Simulation summary

Formula, Space group, System, Theory, Wire-grid polarisation extinction ratio for 225 nm light [dB], 225 nm transmittance as a wire-grid polarizer [%]
Hg2BeTe3, Cc, "gap: HSE06, wavelength: 225, period: 100, width: 30, height: 150", "Meep, on r²SCAN with the gap of HSE06", 36.3, 37